First-principles data

crystal & functional & remark & result \\
\hline
tantalum carbide (100)/tantalum diboride (10$\bar{1}$2) stack & r2SCAN+rVV10 & - & interfacial work of separation 3.52 J/m^2; shortest interatomic distance across the interface 2.13 Å; CPD -0.498 eV \\
cubic gallium nitride (110)/ruthenium ditelluride (110) stack, coincidence cell 2 & r2SCAN+rVV10 & - & interfacial work of separation 0.838 J/m^2; shortest interatomic distance across the interface 2.11 Å; interfacial dipole shift 0.0733 eV \\
palladium(111)/rhombohedral alumina(0001) stack & r2SCAN+rVV10 & this method failed a lab check: work of separation & interfacial work of separation 1.62 J/m^2 \\
hexagonal cadmium sulfide (11$\bar{2}$0) contacted by niobium digermanide (10$\bar{1}$0) & r2SCAN+rVV10 with HSE06 band edges & this method failed a lab check: a barrier's change between two metals on one substrate & n-type barrier height 0.205 eV; p-type barrier height 1.99 eV \\